Calculated properties

conversion of singlet octahedral [AlCl2(OH)(H2O)3] to singlet trigonal bipyramidal [AlCl2(OH)(H2O)2] in aqueous solution, balancing H2O in the liquid state by LC-ωPBE-D3(BJ)/SMD//B3LYP-D4 with no outer waters (remark: not checked against measurements) → standard ΔG at 25 °C -7.6 kJ mol⁻¹
gaseous HfHF2⁺, singlet, cation of: difluorohydridohafnium by ωB97X-D3(BJ) → Hf–H interatomic distance 1.795 angstrom, centre-to-ligand Hf–F distance 1.836 angstrom, F–Hf–F valence angle 109 deg, F-Hf-H bond angle 104 deg